Q: What does PBEsol ΔSCF on r2SCAN+rVV10 geometries give for a Zr atom (bonded to 4 N, and to 2 O of the surface) of intact adsorbed Zr(NEtMe)4 on bare m-ZrO$_2$($\bar{1}$11) surface (θ = 0.75 nm⁻²) (remark: its lab check passed, but had no case like this; less sure for a transition metal in a compound)?
A: The Zr 3d5/2 CLS relative to the substrate component is -1.05 eV.

Task: estimate the HSE06 ΔSCF on r2SCAN+rVV10 geometries result for a Zr atom (in C9H17N2Zr; bonded to 2 N and 5 C, and to 2 F of the surface) of reacted ZrCp(NMe2)3 (split into C9H17FN2Zr (with F from the slab, on F) and C2H6N (on Si)) on (2×1)-reconstructed Si(100) surface with each dimer atom capped by one F (θ = 0.85 nm⁻²) (remark: not checked against measurements; other products may be lower; less sure for a transition metal in a compound).
Answer: Zr 3d5/2 CLS relative to gas-phase ZrCp(NMe2)3 reference (Zr bonded to 3 N and 5 C) 0.98 eV

Q: What does PBEsol ΔSCF on r2SCAN+rVV10 geometries give for a Zr atom (in C5H5Zr; bonded to 5 C, and to 3 O of the surface) of the adsorbed product of the step O-H* + (O)2Zr(C5H5)(NMe2)* → (O)3Zr(C5H5)* + HNMe2 (earlier: ZrCp(NMe2)3 binds at O-H and loses NMe2 as HNMe2, then the grafted group loses NMe2 as HNMe2 to another O-H) on non-crystalline SiO$_2$ carrying 4.1 OH per nm² of surface (θ = 0.69 nm⁻²) (remark: not checked against measurements; one small patch, and a learned potential made the glass; the surface is metastable, as it has a lower form; the product may have lower forms; less sure for a transition metal in a compound)?
A: The Zr 3d5/2 CLS relative to gas-phase ZrCp(NMe2)3 reference (Zr bonded to 3 N and 5 C) is 2.40 eV.